Calculated properties

At the TASK level, Hf6CuAuAl4 (I4/mmm, tetragonal) shows an average DOS within approximately ±0.4 eV of the Fermi level of 0.604 states/eV per atom.